Crystal, Space group, Case, Method, Calculated maximum bandgap in the neighbourhood of the Fermi energy [eV], Calculated HOMO-LUMO energy gap ΔE_HL [eV]
Cd7ZnSe8, "P3m1, No. 156", "Al_Cd (site 5 of 7), on 1 of 21 sublattice sites", BLYP, 0.539, 0.000